Simulation summary

crystal; system; theory; shortest Nb–O separation, defect charge +3 [Å]; Nb off-site displacement, q = +3 [Å]; shortest Nb–O separation, defect charge +2 [Å]; Nb off-site displacement, q = +2 [Å]; shortest Nb–O separation, defect charge +1 [Å]; Nb off-site displacement, q = +1 [Å]
wurtzite BeO; niobium on the beryllium site (Nb(Be)); DD-RSH-CAM; 1.82; 0.20; 1.84; 0.26; 1.95; 0.22